Simulation summary

We ran r²SCAN+rVV10 on a shorted capacitor of tetragonal (P4mm) PbTiO3 (001) between Rh(001) electrodes (17 cation planes thick, ending in PbO, fcc Rh strained to fit the film, abrupt single-domain model, planes counted from the interface that the polarization points away from) (remark: not checked against measurements) and found that its mean cation Bader charge in cation plane 1 is 1.39 e, its mean cation Bader charge in cation plane 2 is 2.28 e, its mean cation Bader charge in cation plane 3 is 1.43 e, its mean cation Bader charge in cation plane 4 is 2.29 e, its mean cation Bader charge in cation plane 5 is 1.43 e and its mean cation Bader charge in cation plane 6 is 2.29 e.
When an In atom (bonded to 6 O at 2.07 to 2.48 Å) in amorphous In-Ga-Zn oxide (In:Ga:Zn = 2:2:1) (defect-free, quenched sample 7) is calculated with LAK on r²SCAN geometries (remark: such values missed their lab check, which had only other elements; a learned potential made the glass; the sign means little, as η is near 1), the quadrupole coupling C_Q of ¹¹⁵In is -169 MHz.
When a (111) slab in vacuum with 5 cation layers cut from bulk rhombohedral HfO2 (space group R3) (indexed on a 5.1 × 5.1 × 5.1 Å cell, in-plane lattice relaxed, with areas as cut, bare, faces named by its polarization as cut) is calculated with r²SCAN+rVV10 (remark: this method missed its lab check; the film left that phase as it relaxed, and what it became depends on the search), the change from the bulk in the spacing between cation layers 1 and 2 (counted from the polarization's positive face) is -1.1 %, the change from the bulk in the spacing between cation layers 2 and 3 (counted from the polarization's positive face) is -0.7 %, the change from the bulk in the spacing between cation layers 3 and 4 (counted from the polarization's positive face) is -0.7 % and the change from the bulk in the spacing between cation layers 4 and 5 (counted from the polarization's positive face) is -1.1 %.
We ran r²SCAN+rVV10//rev-vdW-DF2 on N(CH3)2* on Mo(110) (lateral cell area: 1.12 nm²) (remark: the surface itself rearranges; a forced packing, past saturation) and found that its mean formation energy per adsorbate (7.1 per nm², against CH4(g), NH3(g) and H2(g)) is 2.15 eV.
We ran HSE06 on r²SCAN geometries on a Ga atom (bonded to 4 O at 1.80 to 1.89 Å) (the higher in coupling of 2 such) in a-InGaZnO4 (cooling rate 270 K/ps) (defect-free, melt-quenched sample 8) (remark: such values missed their lab check; a learned potential made the glass) and found that its quadrupole coupling C_Q of ⁷¹Ga is -13.1 MHz.
When TaI2* → TaI* + I* on the N-terminated ε-TaN(10-11) surface is calculated with harmonic transition-state theory on r²SCAN+rVV10//rev-vdW-DF2 (remark: the same calculation in rev-vdW-DF2 missed its lab check on barriers), the log10 of the forward rate constant in s⁻¹ (200 °C) is 11.4, the log10 of the forward rate constant in s⁻¹ (300 °C) is 11.6, the log10 of the forward rate constant in s⁻¹ (400 °C) is 11.8 and the log10 of the backward rate constant in s⁻¹ (300 °C, per site at unit coverages) is 9.5.
When gaseous SnH2(vinyl) (name: dihydrido(vinyl)tin) is calculated with ωB97X-D3(BJ), the Sn-H distance (center to ligand) is 1.715 Å, the Sn-C distance (center to ligand) is 2.120 Å, the smallest C-Sn-H angle is 107 degrees, the largest C-Sn-H angle is 111 degrees and the H-Sn-H angle is 110 degrees.
We ran optB88-vdW//rev-vdW-DF2 on an adlayer of atomic F on Ru(0001) (1.02 nm² cell) (remark: at best metastable in rev-vdW-DF2; a forced packing, past saturation) and found that its mean formation energy per adsorbate (21.6 per nm², against F2(g)) is -1.94 eV.
We ran optB88-vdW//rev-vdW-DF2 on the reaction CH3I* → CH3* + I* on Si-terminated tetragonal WSi2(112) (remark: the same calculation in rev-vdW-DF2 missed its lab check) and found that its activation barrier from the adsorbed reactant is 0.38 eV and its energy of the transition state relative to the gas-phase reactant is -0.19 eV.
We ran transition-state theory with Eckart tunneling on ωB97M-V//ωB97X-D3(BJ) on the gas-phase ligand-exchange reaction IrH(CO)4 + SiH2Cl2 → IrCl(CO)4 + SiH3Cl (remark: not checked against measurements; part of the path wasn't followed, so the barrier may be higher) and found that its log10 of the reaction probability per collision (100 °C, high-pressure limit) is -28.9, its log10 of the reaction probability per collision (200 °C, high-pressure limit) is -23.8, its log10 of the reaction probability per collision (300 °C, high-pressure limit) is -20.5 and its log10 of the reaction probability per collision (400 °C, high-pressure limit) is -18.2.
We ran r²SCAN ΔSCF on r²SCAN+rVV10 geometries on an F atom (bonded to 2 W of the surface; one of 2 alike) of reacted F2 (split into 2 × F (on W)) on clean W(110) (at a coverage of 0.88/nm²) (remark: not checked against measurements; other products may be lower) and found that its core-level F 1s binding-energy shift (relative to F bonded to F in gaseous F2, after adding the adsorbate-free surface's work function) is -7.45 eV, its initial-state part of the F 1s shift (relative to F bonded to F in gaseous F2, after adding the adsorbate-free surface's work function) is -2.51 eV and its final-state (screening) part of the F 1s shift (relative to F bonded to F in gaseous F2, after adding the adsorbate-free surface's work function) is -4.94 eV.
We ran rev-vdW-DF2 on gamma-zirconium monohydride and found that its shortest H-H distance is 2.500 Å, its shortest H-Zr distance is 2.038 Å and its shortest Zr-Zr distance is 3.219 Å.
We ran r²SCAN-D4//ωB97X-D3(BJ) on the gas-phase dissociative electron attachment e⁻ + iPr-fmd → (CH3)2CHNCNCH(CH3)2⁻ + H (parent molecule: the neutral radical of the N,N'-diisopropylformamidinato ligand) (remark: not checked against measurements) and found that its thermochemical threshold energy at 0 K is 1.77 eV.
We ran HSE06 ΔSCF on r²SCAN geometries on an O interstitial in zinc blende Si0.5Ge0.5 (space group F-43m, no. 216) (an ordered alloy, charge 0, atom: Ge with 1 O at 1.80 Å and 3 Si at 2.37 Å, 1.8 Å from the defect) (remark: such values missed their lab check; one k-point can split like atoms by about 0.3 eV; it made Ge-O's shifts about four times too small) and found that its core-level Ge 2p binding-energy shift (relative to the perfect crystal) is 0.37 eV.
We ran HSE06 on r²SCAN geometries on an interstitial Ca in 42% H a-SiC:H (most stable site in each amorphous cell, cell-averaged) (remark: not checked against measurements; the glass is a bond-switching model; a charge between them is left out, as it didn't stay on the guest) and found that its transition level above valence band (+2/0) is 1.44 eV.
When zb-AlN:Zn,Si with Zn on 8.33% and Si on 8.33% of cation sites (fully relaxed, single Al40Zn4Si4N48 SQS) is calculated with r2SCAN (remark: not checked against measurements), the energy relative to the wurtzite phase is 10.8 meV per formula unit.
We ran RPBE//PBE0-D3(BJ) on the gas-phase reaction Si(CH3)3(OH) → Si(CH3)2(O) + CH4 (remark: not checked against measurements) and found that its reaction enthalpy at 298 K is 118.0 kJ/mol.
We ran r2SCAN on O-vacancy defect in a-In-Ga-Zn-O of metal composition In:Ga:Zn = 1:2:1 (atomic) (O-Ga1Zn3 sites, averaged) (remark: a learned potential made the glass; not checked against measurements) and found that its energy relative to the average O site (charge +2) is 0.19 eV.
When a Zr atom occupying a Si lattice site in alpha-quartz silicon dioxide (space group P3_221, no. 154) (overall spin moment 0 μB when the defect charge is 0, 1 μB when it is -1) is calculated with r2SCAN (remark: the same atoms are lower as another defect; this method missed its lab check), the transition level above valence band (0/-1) is 6.54 eV and the transition level below conduction band (0/-1) is 0.06 eV.
We ran LAK + Boltzmann transport with a constant relaxation time on Ti3Pt5 (space group Ibam) (r2SCAN structure, axes a < c < b) (remark: the same calculation in r2SCAN missed its lab check on Hall coefficients for a constant mean free path) and found that its ordinary weak-field Hall coefficient at 295 K (negative if electron-like) (field along a) is 1.62 ×10⁻¹⁰ m³/C, its ordinary weak-field Hall coefficient at 295 K (negative if electron-like) (field along b) is 2.63 ×10⁻¹⁰ m³/C, its ordinary weak-field Hall coefficient at 295 K (negative if electron-like) (field along c) is 4.48 ×10⁻¹⁰ m³/C and its ordinary weak-field Hall coefficient at 295 K (negative if electron-like) (averaged over directions) is 2.91 ×10⁻¹⁰ m³/C.
When an adlayer of (CH3)3CN on Si-terminated Mo5Si3(110) (1.68 nm² cell) is calculated with rev-vdW-DF2 (remark: not checked against measurements), the mean formation energy per adsorbate (0.6 per nm², against CH4(g), NH3(g) and H2(g)) is 1.40 eV, the mean formation energy per adsorbate (1.2 per nm², against CH4(g), NH3(g) and H2(g)) is 1.40 eV, the mean formation energy per adsorbate (1.8 per nm², against CH4(g), NH3(g) and H2(g)) is 1.39 eV, the mean formation energy per adsorbate (2.4 per nm², against CH4(g), NH3(g) and H2(g)) is 1.52 eV, the mean formation energy per adsorbate (3.0 per nm², against CH4(g), NH3(g) and H2(g)) is 1.71 eV and the mean formation energy per adsorbate (3.6 per nm², against CH4(g), NH3(g) and H2(g)) is 1.98 eV.
When the aqueous cleavage of the Si-O bond of Si(OH)2-O in the ring Si(OH)2O(Si(OH)2O) (a cluster model of strained SiO2) by HF (microsolvated by 3 extra waters, 1 mol/L etchant, associative route) is calculated with r²SCAN-D4/SMD//B3LYP-D4 (remark: this method missed its lab check; the change with temperature is unreliable), the log10 of the Eyring rate per bond in s⁻¹ (80 °C, 1 mol/L of etchant) is 8.6.
When interstitial H in wurtzite BeO (space group P63mc) (charge -1, no free-carrier scattering, 1e20 defects/cm³) is calculated with r²SCAN + T-matrix and Boltzmann transport (remark: this method missed its lab check on dopants that give free carriers; the defect's scattering is probably a little low), the mean phonon-defect scattering rate (3 THz) is 0.67 ns⁻¹, the mean phonon-defect scattering rate (4 THz) is 2.1 ns⁻¹, the mean phonon-defect scattering rate (6 THz) is 11 ns⁻¹, the mean phonon-defect scattering rate (8 THz) is 55 ns⁻¹, the mean phonon-defect scattering rate (12 THz) is 120 ns⁻¹ and the mean phonon-defect scattering rate (16 THz) is 130 ns⁻¹.
We ran TASK on an O vacancy with 2 N in place of 2 O beside it near the interface of amorphous HfO2 on amorphous InGaZn4O7 (0.6 Å deep in a-InGaZn4O7, measured from interface 1) (remark: one site in one model; a metastable level in HSE06; the glass itself may hold the carrier; a nearby site is lower; a lower state of another sort isn't counted; includes a wider rearrangement of the stack; an unsure charge correction; the same calculation in HSE06 missed its lab check) and found that its transition level above valence band of amorphous InGaZn4O7 (+4/+3) is 0.33 eV.
When the reaction AlF* → Al* + F* on Al/Ir-terminated IrAl(110) is calculated with rev-vdW-DF2, the Al-F distance in the transition state (breaking bond) is 3.09 Å, the magnitude of the transition state's imaginary frequency (rigid slab) is 26 cm-1, the net Bader charge on the adsorbate in the transition state is 0.26 e and the zero-point correction to the forward barrier is -0.03 eV.
We ran optB86b-vdW on r²SCAN geometries on interstitial Mg in CoSi2 (space group Fm-3m) (remark: not checked against measurements) and found that its solution energy (against bulk Mg) is 1.37 eV.
We ran r²SCAN+rVV10 on hexagonal layered AlN with the atomic layers fixed flat (lattice-matched in plane to wurtzite (0001), biaxially strained by +3%) (remark: not checked against measurements) and found that its lattice constant a is 3.197 Å and its lattice constant c is 4.248 Å.
We ran r²SCAN with a full core hole on an O atom (neighbours Zn at 1.96 Å (which has 4 O), Zn at 1.97 Å (4 O), Zn at 1.98 Å (4 O), Zn at 2.01 Å (4 O)) in amorphous indium gallium zinc oxide with an atomic ratio of In:Ga:Zn = 3:1:2 (defect-free, quenched sample 3, rearranged to a lower-energy structure, broadened by 1 eV, energy axis aligned to the experimental ZnO peak) (remark: such values missed their lab check; a learned potential made the glass) and found that its onset of the O K-edge absorption (where the cross-section reaches 0.25 Mb) is 532.42 eV, its centroid of the O K-edge absorption (over 528 to 548 eV) is 538.39 eV, its peak energy of the O K-edge absorption (1st of 2 peaks) is 536.4 eV and its peak energy of the O K-edge absorption (2nd of 2 peaks) is 541.3 eV.
When an adlayer of SiH3 on Rh(211) (1.07 nm² cell) is calculated with RPBE//rev-vdW-DF2, the mean formation energy per adsorbate (2.8 per nm², against SiH4(g) and H2(g)) is -2.11 eV.
When the dissociative (e,2e) ionization of gas-phase Ru(OH)4 to OH⁺ and neutral Ru(OH)3 is calculated with CCSD(T)//ωB97X-D3(BJ) (remark: not checked against measurements), the thermochemical threshold energy at 0 K is 15.85 eV.
When the aqueous cleavage of the Ga-As bond of GaCl2(H2O)-AsH2 (a cluster model of GaAs) by H3PO4 (3 further explicit waters, etchant at 1 mol/L, a path on which the metal first binds the new group) is calculated with PBE0-D3(BJ)/SMD//B3LYP-D4 (remark: this method missed its lab check; the metal has fewer neighbors than in many solids, so may react far more easily than its film; the metal may hold too few waters; ωB97M-V's barriers on metals are below measured ones), the Gibbs energy barrier at 25 °C (largest rise from the reactants or any minimum reached first) is 52.9 kJ/mol and the log10 of the Eyring rate per bond in s⁻¹ (25 °C, 1 mol/L of etchant) is 3.5.
When RhF2Cl → RhF2 + Cl (gas phase) is calculated with ωB97M-V//ωB97X-D3(BJ) (remark: not checked against measurements), the bond dissociation energy at 0 K is 1.85 eV.